Calculated properties

When Pt on Si's site in 3C-SiC (space group F-43m) (3C polytype, charge -1, spin 3/2, about Td symmetry, nucleus: C with 4 Si at 1.87 to 1.90 Å, 4.77 Å from the atom with the most spin, mean of 12 alike) is calculated with PBEsol on HSE06 geometries, the isotropic HFCC for ¹³C is 8.07 MHz, the dipolar part of the ¹³C hyperfine interaction, (A∥ − A_iso)/2 is 0.85 MHz and the spin-up minus spin-down electron count in the atom's Voronoi cell is 0.026 electrons. We ran r2SCAN on HSE06 geometries on a Re substitutional (Re_C) in diamond (C) (charge +1, spin 1, about Td symmetry, nucleus: C with 4 C at 1.52 to 1.55 Å, 3.93 Å from the atom with the most spin, mean of 12 alike) (remark: in a test radical the isotropic part was over 25% off the all-electron value) and found that its isotropic HFCC for ¹³C is 1.66 MHz and its dipolar part of the ¹³C hyperfine interaction, (A∥ − A_iso)/2 is 0.54 MHz.